Simulation summary

PBEsol gives hexagonal MgAg₅ (P6̄2m, no. 189) a ΔHf of -0.11 eV/atom.

RPA@r2SCAN predicts that trigonal HfPd₂O₆ (P3̄1m, no. 162) has a ΔHf of -1.45 eV/atom.

MS2 predicts that trigonal TiHfS₃Se (P3m1, no. 156) (remark: doubtful: it includes the strain energy of another functional's geometry) has a ΔHf of -1.46 eV/atom.

PBEsol predicts that orthorhombic Sn₃PtO₈ (Immm, no. 71) has a ΔHf of -1.46 eV/atom.

r²SCAN gives Sc3TiAu4 (P4/mmm) a ΔHf of -0.75 eV/atom.

PBEsol predicts that trigonal Pb₂LaS₃ (P3̄m1, no. 164) has a ΔHf of -1.05 eV/atom.

PET-OMAD-S+D3(BJ) (machine-learned potential) gives cubic CuAu₃I₄ (P4̄3m, no. 215) a ΔHf of -0.08 eV/atom.

r2SCAN+SOC gives Ca4Cd4SiGe3 (I4mm) a ΔHf of -0.48 eV/atom.

HSE06 predicts that BaCuAs (P63/mmc) (remark: doubtful: it includes the strain energy of another functional's geometry) has a ΔHf of -0.92 eV/atom.

rVV10 gives orthorhombic Br₄I₃Cl (Imm2, no. 44) a ΔHf of -0.45 eV/atom.

LDA gives LaAgMgGa4 (P4/mmm) a ΔHf of -0.31 eV/atom.

r²SCAN gives hexagonal ZrMoP (P6̄2m, no. 189) a ΔHf of -1.08 eV/atom.